Simulation summary

We ran r²SCAN+rVV10 on RaNbO$_{2}$N in P4/mmm, tetragonal and found that its ρ$_{calc}$ is 8.51 g cm⁻³, its E$_{compound}$ − E$_{competing}$ phases is 74 meV per atom and its atomisation energy per atom is 6.21 eV per atom.